Simulation summary

diffusion of the pair of substitutional Zr and a vacancy on Si sites along the (112)[1-10] symmetric tilt grain boundary in C11b WSi2
functional: PBEsol
remark: not checked against measurements
point-defect segregation energy from bulk WSi2 (negative if exothermic): -3.15 eV